First-principles data

rev-vdW-DF2 predicts that an ordered monolayer of the silanetriol C6H7F9O3Si (O-H* + R-Si(OH)3 → O-Si(OH)2R* + H2O, R = 1H,1H,2H,2H-perfluorohexyl) on (101)-oriented α-cristobalite SiO2 with 4.9 × 10¹⁴ single ≡Si-OH groups per cm² (grafting density 2.45 molecules/nm², 1 per simulation cell) (remark: the silanes aren't cross-linked) has a number of gauche defects in the chains of 0 per cell, an average number of molecule–surface bonds of 1 per molecule and a Si–O adsorption bond length (Si of the molecule, O of the surface) of 1.66 Å.
PBEsol on HSE06 geometries predicts that a Mo interstitial defect in diamond cubic Si (charge +1, spin 1/2, about C3v symmetry, nucleus: Si with 4 Si at 2.35 to 2.46 Å and 1 Mo at 2.72 Å, 2.72 Å from the atom with the most spin, mean of 3 alike) (remark: sensitive to the k-mesh; the isotropic part lacks core polarization) has a Fermi-contact hyperfine coupling a for silicon-29 of -3.98 MHz and an anisotropic part b of the silicon-29 hyperfine interaction (where A∥ = a + 2b) of -4.98 MHz.
r2SCAN gives an O atom (bonded to 1 In, 1 Ga and 1 Zn; 3.44 Å from the defect) at interstitial H (charge -1; as H on metal; nearest metals In at 1.8 Å, Ga at 3.0 Å, Ga at 3.0 Å, In at 3.0 Å and Zn at 3.1 Å) in InGaZnO4 in a low-density amorphous state at 4.75 g/cm³ (remark: not checked against measurements; a learned potential made the glass; usually not the lowest form at this charge; without the cell's charged background, about 0.2 eV higher per unit of positive charge; with the core hole its sign may differ) an initial-state O 1s core-level binding energy shift relative to the O average in the defect-free film of -0.47 eV and an O 1s binding energy shift without final-state effects, relative to the same atom in the absence of the defect of -0.08 eV.
PBEsol on rescaled r2SCAN geometries predicts that a P interstitial defect in W [Im-3m] (p(PH3) = p(H2) = 1 bar, assuming no compound formation) (remark: not checked against measurements) has a log₁₀ solubility of P (P/host atomic ratio) at 100 °C of -72.8, a log₁₀ solubility of P (P/host atomic ratio) at 400 °C of -40.0 and a log₁₀ solubility of P (P/host atomic ratio) at 800 °C of -24.7.
r2SCAN on HSE06 geometries gives interstitial Ti in monoclinic HfO2 [P21/c] (charge +3, spin 1/2, about C1 symmetry, nucleus: O with 1 Ti at 1.95 Å and 3 Hf at 2.13 to 2.23 Å, 1.95 Å from the atom with the most spin) a ¹⁷O nuclear quadrupole coupling e²Qq/h of -0.69 MHz and a spin density integrated over the atom's Voronoi cell of 0.046 electrons.
LDA gives ZrO2 (polar orthorhombic Pca2₁) doped with Ca on 9.38% of the cation sublattice and charge-balanced by vacancies on 4.69% of O sites (fully relaxed Zr29Ca3O61 supercell, one special quasi-random structure) (remark: the polar phase is strongly distorted) an average low-frequency dielectric constant at constant strain of 26.9, a low-frequency dielectric constant along [100], the long axis, at constant strain of 23.4, an ε22(0), electronic plus ionic, at fixed strain of 25.8 and an ε33^S (static, polar axis c) of 31.7.
LAK on r2SCAN geometries predicts that an In atom (bonded to 6 O; 3.01 Å from the defect) at interstitial H (charge -1; as a hydroxyl; nearest metals Ga at 2.3 Å, Zn at 2.5 Å, Ga at 2.6 Å, In at 2.8 Å and In at 2.8 Å) in amorphous mixed oxide of indium, gallium and zinc in the atomic proportions 3:2:1 (remark: such values missed their lab check, which had only other elements; a learned potential made the glass; metals trap two of the electrons, and in HSE06 such forms are almost never as stable as charge +1; includes a lasting rearrangement of the glass; the sign means little, as η is near 1) has an indium-115 quadrupolar coupling C_Q of -322 MHz.
transition-state theory on optB88-vdW//r2SCAN+rVV10 gives the reaction MoOCl4 → MoCl4* + O* on Ru(0001), with a quarter layer of O in hcp hollows (2×2) (1.01 nm² cell, gas at 10 Pa) (remark: r2SCAN+rVV10 missed its lab check on sticking probabilities; a higher saddle may lie on the way; with estimated vibrations) a lg(k/s⁻¹) for the reaction starting from the adsorbed state, 250 °C of 6.2.
DD-r2SCAN gives a substitutional P impurity at the O site in α-Al2O3 (spin state with total moment 0 μB for defect charge +3 and 1 μB for defect charge +2, metastable form of the defect at charge +2) (remark: it has rearranged away from the named sites; one charge is never the lowest (negative U); such values missed their lab check) an E_rel (q = +3, from the q = +2 geometry) of 1.56 eV and an E_rel (q = +2, from the q = +3 geometry) of 2.05 eV.
scalar-relativistic MP2 predicts that the niobium–molybdenum neutral-atom pair in isolation (pair energy minus the sum of the isolated-atom energies, lowest state found) (remark: not checked against measurements; less sure, as one determinant describes the pair poorly; far from CCSD(T), as second order isn't enough) has a two-body interaction energy at 1.5 Å separation of 3.693 eV, a two-body interaction energy at 1.6 Å separation of -2.904 eV and a two-body interaction energy at 1.8 Å separation of -9.004 eV.
RPBE gives a single vacancy at the (111) surface of face-centered cubic rhodium (without surface reconstruction) (remark: not checked against measurements) an E_f (relative to bulk) of 1.11 eV.
HSE06 gives an N vacancy near the interface of SiO2 on Si3N4 (5.0 Å into the amorphous Si3N4 from interface 2, at a site bonded to 3 Si) (remark: one site in one model; this method missed its lab check) a Fermi-contact term A_iso for Si-29, atom of highest spin density, q = 0 of -587.9 MHz.
RPBE//rev-vdW-DF2 gives N2H4* dissociation to NH2NH* and H* on the Mo(110) surface at a Cp precoverage of 1.7 nm⁻² (1.75 nm² surface supercell) an activation barrier relative to the adsorbed reactant of 0.57 eV and an activation energy of the reverse reaction from the separately adsorbed products of 1.64 eV.
r2SCAN+rVV10 predicts that substitutional Ca_Ba at the 180° domain boundary on (100) in tetragonal BaTiO3 (strained to match SrTiO3 in a and b, defect carrying charge 0 at (0, 0, 0) in units of the non-polar parent's lattice vectors, sheet density of one defect per 65 Å² of wall, wall translated with a flat profile) (remark: not checked against measurements) has an activation energy for motion of an equal area of pristine domain wall of 0.296 eV.
PBEsol on r2SCAN geometries predicts that slip by 1/6[11-2] on the (111) plane in Pt [Fm-3m] (2% in-plane biaxial compression) (remark: not checked against measurements; the energy rises all the way to the end) has a γ_usf with in-plane atomic positions held fixed and relaxation along the plane normal of 240 mJ/m².
r2SCAN-D4/SMD//B3LYP-D4 with no outer waters gives the aqueous half-reaction [TeOF5]⁻ + 2 H⁺ + 2 e⁻ ⇌ [TeF5]⁻ + H2O (remark: the same calculation in ωB97M-V/SMD missed its lab check; the method's mean absolute error on like measurements is 0.26 V) a standard electrode potential relative to the standard hydrogen electrode (SHE) of 1.22 V.
r2SCAN+rVV10 gives the reaction GaCH3(g) → GaCH3* (adsorption of a growth species) on bare InP(110) surface (surface cell area 1.47 nm²) (remark: not checked against measurements) a ΔE_ads (negative when energetically favorable) of -1.90 eV.
LAK on r2SCAN geometries gives an O atom (bonded to 3 In and 1 Ga; 2.77 Å from the defect) at an O vacancy holding one H (charge +1; as H on metal; the missing O was bonded to 2 In and 2 Ga; nearest metals In at 2.2 Å, Ga at 2.4 Å, Ga at 2.4 Å, In at 2.8 Å and Ga at 3.4 Å) in amorphous indium-gallium oxide (1:1 In:Ga) (remark: such values missed their lab check; a learned potential made the glass) a ¹⁷O NMR quadrupolar coupling parameter C_Q of 2.23 MHz.
PBEsol predicts that HfO2 (polar orthorhombic Pca2₁) doped with Cd on 6.25% of the cation sublattice and charge-balanced by vacancies on 3.12% of O sites (cell and ions relaxed to zero stress, single Hf30Cd2O62 SQS cell, single-domain state, 1 along the long axis, 3 along P measured from the fluorite phase) (remark: not checked against measurements) has an elastic constant C11 of 357 GPa, an elastic constant C22 of 358 GPa, an elastic constant C33 of 364 GPa, an elastic constant C23 of 126 GPa, an elastic constant C13 of 119 GPa and an elastic constant C12 of 143 GPa.
CCSD(T)//ωB97X-D3(BJ) predicts that the gas-phase dissociative ionization e⁻ + hmds → (CH3)2SiNSi(CH3)3⁺ + CH3 + 2 e⁻ (parent molecule: bis(trimethylsilyl)aminyl radical) (remark: not checked against measurements) has a thermodynamic threshold energy at 0 K of 9.44 eV.
r2SCAN predicts that amorphous Ga2O3 containing an H_i defect (-1 charge state, OH with O bonded to Ga×2 (1.83/2.03 Å), d(H···O) = 1.98 Å to the next O) (remark: a learned potential made the glass; this method's wavenumbers just missed their lab check) has a harmonic O–H bond-stretching wavenumber of 3492 cm^-1, an oxygen–hydrogen bond length of 0.978 Å and a Bader charge of the hydrogen atom of 0.61 e.
CCSD(T)//PBE0-D3(BJ) gives the gas-phase reaction (CH3)3CNH2 → CH3C(CH3)NH2 + CH3 an enthalpy change for the reaction at 298 K of 343.9 kJ mol⁻¹.
r2SCAN+rVV10 predicts that MeNH2 adsorbed on bare Cu(111) (coverage 1.14 per nm², intact) has a shortest N_ads–Cu_surf bond distance of 2.08 Å, a largest Δr(C–N) upon adsorption of 0.014 Å, a largest Δr(C–H) upon adsorption of -0.007 Å and a largest Δr(N–H) upon adsorption of 0.005 Å.
PBEsol gives a perovskite cell of 8 SrTiO3 units with co-substitution of 6 Sr by Y and 6 Ti by Al (one quasi-random cell, stress-free, space group Pm) (remark: not checked against measurements) a minimum Γ-point optical phonon wavenumber (40-atom cell, without LO/TO splitting) of 89 cm^-1 and a highest long-wavelength optical phonon frequency (40-atom cell, no longitudinal-transverse splitting) of 774 cm^-1.